Simulation summary

Within r²SCAN+rVV10, Cs2Au2GeS4 (Fddd) is found to have a calculated band gap of 2.45 eV.
Within HSE06, cubic FeMoSi (F-43m) is found to have a calculated band gap of 0.31 eV.
Within r²SCAN+rVV10, RbScGeS3 (P21/m) is found to have a calculated band gap of 1.41 eV.
Within r²SCAN+rVV10, orthorhombic HgAgNaCl4 (Imma) is found to have a calculated band gap of 1.33 eV.
rhombohedral Sn3MgSe4 (R-3m) was studied in r²SCAN+rVV10, where its calculated band gap equals 0.00 eV.
Within r2SCAN, Hf3Nb2Sn3 (P63/mcm) is found to have a calculated band gap of 0.00 eV.
trigonal Cu2DyGdO4 (P-3m1) was studied in HSE06 (remark: 4f levels left out), where its calculated band gap equals 3.92 eV.
Within r2SCAN, MgZr2TaN4 (P2/m) is found to have a calculated band gap of 0.00 eV.
Within r2SCAN, La4Ag2AuIn (R-3m) is found to have a calculated band gap of 0.00 eV.
Within HSE06, monoclinic TaPa2Na3N6 (C2/m) is found to have a calculated band gap of 2.64 eV.
TbRhGe2 (Immm) was studied in r2SCAN (remark: 4f levels left out), where its calculated band gap equals 0.00 eV.
Within HSE06, Re2NS2Cl11 (C2/c) is found to have a calculated band gap of 2.08 eV.
monoclinic Cr3Fe2O12 (P2_1/c) was studied in HSE06, where its calculated band gap equals 3.22 eV.
monoclinic BiCaS2Cl (C2/m) was studied in HSE06, where its calculated band gap equals 2.81 eV.
orthorhombic CuBiLa2S5 (Pnma) was studied in HSE06, where its calculated band gap equals 1.70 eV.
cubic Laves phase Ir2Yb was studied in HSE06, where its calculated band gap equals 0.00 eV.